First-principles data

* POF3 (P-3m1): hybrid DFT (HSE06) calculated minimum vertical gap between the valence and conduction bands 8.17 eV, calculated electronic band gap E_g with SOC included 8.04 eV
* KLi2AcSb2 (P-3m1): hybrid DFT (HSE06) calculated minimum vertical gap between the valence and conduction bands 1.75 eV, calculated electronic band gap E_g with SOC included 0.98 eV, calculated minimum vertical band gap in the presence of SOC 1.61 eV